With r2SCAN+rVV10, we obtain for CsSbS6 in P2_1/c a formation energy of -0.5 eV/atom.

With r2SCAN+rVV10, we obtain for Y5PTe4 in I4/mmm a formation energy of -1.6 eV/atom.

Calculations on BiPd2La in Pmmn with r2SCAN yield a formation energy of -0.8 eV/atom.

With r2SCAN+rVV10, we obtain for CsCdHSe2 in Cmme a formation energy of -0.8 eV/atom.

With r2SCAN, we obtain for RuNi3Y4Si4 in P-4m2 a formation energy of -0.8 eV/atom.

Calculations on W3FeB4 in Pmm2 with r2SCAN yield a formation energy of -0.3 eV/atom.

Calculations on MnGdCsSe3 in Cmcm with r2SCAN+rVV10 yield a formation energy of -1.7 eV/atom.

Calculations on AlCo4Fe3 in P4/mmm with r2SCAN yield a formation energy of -0.3 eV/atom.

Calculations on Y2MgRh3Ge4 in P-4m2 with r2SCAN yield a formation energy of -0.8 eV/atom.

Calculations on CuCaSeF in P4/nmm with r2SCAN yield a formation energy of -2.2 eV/atom.

Calculations on Pd6MnW in P4/mmm with r2SCAN yield a formation energy of -0.2 eV/atom.

With r2SCAN, we obtain for AgPrAs2 in Pnma a formation energy of -0.9 eV/atom.

Calculations on NaAg(NO2)2 in Fdd2 with r2SCAN yield a formation energy of -0.5 eV/atom.

With r2SCAN, we obtain for Au4Pd4Ba3 in I-43m a formation energy of -0.6 eV/atom.

With r2SCAN+U, we obtain for RuCoBaO6 in P312 a formation energy of -1.6 eV/atom.

Calculations on LaPt2Ge in Pnma with r2SCAN yield a formation energy of -1.1 eV/atom.

With r2SCAN+rVV10, we obtain for LaKSe2 in R-3m a formation energy of -2.1 eV/atom.

Calculations on Al4PtPd3Y2 in P-4m2 with r2SCAN yield a formation energy of -1.0 eV/atom.

Calculations on K4RuO4 in I4/m with r2SCAN yield a formation energy of -1.4 eV/atom.

Calculations on CsCuZrS3 in Cmcm with r2SCAN yield a formation energy of -1.5 eV/atom.

With r2SCAN, we obtain for Cs2RbAg2F7 in I4/mmm a formation energy of -2.2 eV/atom.

With r2SCAN, we obtain for PtRhMg4Si2 in P-6m2 a formation energy of -0.6 eV/atom.

With r2SCAN+rVV10, we obtain for Tl4Ce3InSe8 in R-3m a formation energy of -1.3 eV/atom.

With r2SCAN+rVV10, we obtain for GeICl in Pnma a formation energy of -0.6 eV/atom.